Calculations on Pt3Sb2Se2 [C2/m, no. 12] with r2SCAN yield a total magnetic moment per atom of 0.0 μB/atom. Calculations on TaBS [P-3m1, no. 164] with r2SCAN+rVV10 yield a current spin polarisation (positive for majority spin) of 0.0 %.